DFT results

Task: estimate the r²SCAN result for trigonal Ti3CrAl2 (No. 164).
Answer: shear modulus 83 GPa and Young's modulus 198 GPa